Computed values

Task: estimate the PBEsol+DMFT at 600 K with a fixed double counting result for LaNiP (space group P63/mmc).
Answer: magnetic-ion character at the poorer band edge in DMFT, set to 0 if gapless or if a wide band determines the gap 0.00 %

Q: What does HSE06 hybrid DFT give for monoclinic SrC4H4O6·H2O (space group P21, no. 4)?
A: The calculated direct gap E_g^dir is 6.56 eV.

Q: What does r2SCAN meta-GGA give for orthorhombic CaAgPO4 (space group Cmcm, no. 63)?
A: The bulk modulus B is 103 GPa.

Task: estimate the r2SCAN meta-GGA result for tetragonal Ta4BeGa (space group P4/mcc, no. 124).
Answer: average volume per atom 16 Å3/atom

Q: What does diffusion Monte Carlo on cohesion (with LDA's fixed nodes, against r2SCAN) give for orthorhombic MgSiN2?
A: The cohesive energy correction ΔE_coh from diffusion quantum Monte Carlo is 0.02 eV per atom.

Task: estimate the r2SCAN meta-GGA result for the (0001) surface of 1T-ZrS2 (space group P-3m1).
Answer: surface energy per unit area 0.0 J m-2

Q: What does r2SCAN meta-GGA give for orthorhombic SrMgF4 (space group Cmc21, no. 36)?
A: The bulk modulus B is 74 GPa.

Q: What does r2SCAN meta-GGA give for YMn4B4 (space group P2/c)?
A: The enthalpy of formation is -0.4 eV per atom.

Q: What does r2SCAN meta-GGA give for a cotunnite-type CaH2(102) slab?
A: The ionization potential (IP) is 5.4 eV.

Q: What does r2SCAN meta-GGA give for monoclinic Ca2MnTaO6 (space group P21/m, no. 11)?
A: The magnetic moment is 0.0 μ_B/atom.

Q: What does PBEsol+DMFT at 600 K with U = 4.5 eV and a fixed double counting, paramagnetic give for Nb6Mo5Rh (space group Immm) (u: 4.5, double counting: fixed, kelvin: 600)?
A: The paramagnetic DMFT band gap is 0.0 eV, the DMFT mass renormalization is 1.10, the DMFT-calculated electronic heat capacity coefficient per f.u. is 18.1 mJ/(mol K²), the largest long-time local moment (z component, paramagnetic DMFT) is 0.10 μB and the maximum DMFT instantaneous local moment √⟨m_z²⟩ is 1.76 μB.

Q: What does r2SCAN meta-GGA give for rhombohedral CdAlSbTe (space group R3m, no. 160)?
A: The magnetic moment is 0.0 μ_B/atom.